First-principles data

[perturbation theory (r2SCAN)] La3Cu3Sb4 in I-43d: ε∞ used in AMSET = 21.7